DFT results

IGZO (P2/m), gallium–oxygen complex (Ga_Zn–Oᵢ), with its cations ordered, in its lowest form at each charge
functional: r2SCAN
remark: the pair may not be bound; not checked against measurements
Ω_rel for q = +1 with EF at the valence-band maximum: 12.9 Å^3
relaxation volume (charge state +1, electron reservoir at the CBM): 16.1 Å^3
strain derivative of the defect formation energy, dE_f/dε, for biaxial tension in the (001) plane, q = +1, EF at the VBM: -17 meV/%
strain derivative of the defect formation energy under uniaxial tension along [100], charge state +1, Fermi level at the VBM: 11 meV/%

cubic boron arsenide, oxygen on the arsenic site (O_As), charge +1, O relaxed off the site, no free-carrier scattering
functional: PBEsol (partly with r2SCAN force constants) + T-matrix and Boltzmann transport
remark: the same calculation in r2SCAN missed its lab check on dopants that give free carriers; rough, as it's largely extrapolated to long waves; from a small supercell, whose images affect the defect strongly
phononic thermal conductivity at room temperature with 1 × 10²¹ defects per cubic centimetre: 30.4 W/mK

Cl-doped amorphous In-Ga-O (one Cl_O, In:Ga = 3:1), at an O site originally bonded to Ga at 1.81 Å, Ga at 1.99 Å, In at 2.10 Å
functional: HISS
remark: a learned potential made the glass; not checked against measurements; one site in one model
ΔE for filling V_O with ½Cl₂ (q = 0 → +1, EF = E_CBM, negative if favorable): -1.08 eV
ΔE for filling V_O with ½Cl₂ (q = +2 → +1, EF = E_CBM, negative if favorable): -1.29 eV

8-formula-unit SrTiO₃ perovskite supercell with 6 Ca substituted for Sr, one quasi-random cell, stress-free, space group P42mc, pseudocubic axes a ≤ b ≤ c
functional: LDA
remark: not checked against measurements; the perovskite cell's tilts and polarity may come from its cation order; omits the quantum motion that keeps real SrTiO3 non-polar; includes local shifts around the defects
average polar shift of Ti in the a direction: 0.000 Å
b component of the average Ti polar displacement: 0.000 Å
avg. Ti polar shift ∥ c: 0.118 Å

freestanding ZrO₂ membrane with (100) faces and 8 cation layers, derived from the monoclinic P21/c polymorph, bare
functional: r2SCAN+rVV10
remark: not checked against measurements
avg. cation Bader charge, cation layer no. 1 from surface, avg. of both faces: 2.58 e
avg. cation Bader charge, cation layer no. 2 from surface, avg. of both faces: 2.66 e
avg. cation Bader charge, cation layer no. 3 from surface, avg. of both faces: 2.67 e
avg. cation Bader charge, cation layer no. 4 from surface, avg. of both faces: 2.67 e

indium zinc oxide (amorphous, 1 In per 2 Zn), Zn atom (bonded to 5 O at 2.01 to 2.33 Å), defect-free, quenched sample 1
functional: r2SCAN
remark: such values missed their lab check; a learned potential made the glass
⁶⁷Zn C_Q: -15.5 MHz
asymmetry parameter of the nuclear quadrupole interaction: 0.59

pristine Ru(0001), reaction [C2H5O]* + Ru(EtCp)2 → EtCp* + [C2H5O]Ru(EtCp) (Ru(EtCp)2 = bis(ethylcyclopentadienyl)ruthenium) at a full inhibitor layer of ethanol (bound by EtOH → C2H5O* + ½ H2; 5.7 per nm²), less one molecule per cell,, 1.57 nm² cell, gas at 10 Pa
functional: transition-state theory on r2SCAN+rVV10
remark: not checked against measurements; from a constrained structure, not a true saddle; with estimated vibrations
log10 of the prefactor of the reaction from the adsorbed state in s⁻¹ at 250 °C: 12.8
log10[k(250 °C)/s⁻¹] for the adsorbed precursor state reacting: -13.1

one Li atom on free-standing monolayer 1H-WSe2 with a vacancy of one W and all its six Se neighbours, at the transition state for passing through
functional: r2SCAN+rVV10
d⊥ from the sheet mid-plane: 0.00 Å
atoms-in-molecules (AIM) charge on Li: 0.89 e
Hirshfeld magnetic moment of Li: 0.01 μ_B
M_tot: 1 μ_B
minimum Li–W separation: 3.18 Å
deformation energy of the sheet: 0.10 eV

surface reaction HCl(ads) → Cl(ads) + H(ads) on Co/Si-terminated CoSi₂(110)
functional: optB88-vdW//rev-vdW-DF2
remark: the same calculation in rev-vdW-DF2 missed its lab check
activation barrier relative to the adsorbed reactant: 0.10 eV
transition-state energy relative to the gas-phase reactant: -0.21 eV

In4 cluster adsorbed on clean GaN(10-10), lowest heaped or upright form
functional: r2SCAN+rVV10
r_min(In-In) within the cluster: 2.95 Å
min. distance to a surface nitrogen atom: 2.30 Å
net Bader charge of the cluster: 1.07 e
cluster net spin magnetic moment from Hirshfeld analysis: 0.0 μ_B
adhesion energy from a single-point free-cluster reference at the supported geometry (positive if bound): 4.85 eV

Ir_4 cluster on α-cristobalite SiO₂(101) with 4.9 single silanols per nm², lowest form found, unreacted with the surface
functional: r2SCAN+rVV10
remark: this method missed its lab check; rests on an intact structure that is metastable against reacting with the surface
formation energy per metal atom (reference: bulk metal): 3.69 eV
cluster binding energy per atom with respect to atoms in vacuum (> 0 if bound): 3.89 eV
fragmentation energy into adsorbed clusters of 2 and 2 atoms: 4.16 eV

a-InGaZnO (In:Ga:Zn = 5:1:3) with one O atom replaced by N, at an O site originally bonded to Ga at 1.92 Å, Zn at 2.14 Å, In at 2.26 Å, In at 2.28 Å
functional: HSE06 (relaxed in HSE06)
remark: a learned potential made the glass; not checked against measurements, and a related check on crystals missed; one site in one model
effective correlation energy U: -1.01 eV